DFT-HSE06 gives Fe<sub>3</sub>PdPtNi<sub>7</sub> (Pmmm, orthorhombic) a D(E) averaged from about 0.4 eV below to about 0.4 eV above E<sub>F</sub> of 0.259 states/eV per atom, a spin polarization ratio near the Fermi energy of -23.03 % and a largest local spin magnetic moment μ<sub>spin</sub> of 3.631 μB.

LDA+U gives MnO (R-3m, rhombohedral) a total magnetic moment per atom of 0.00 μB per atom.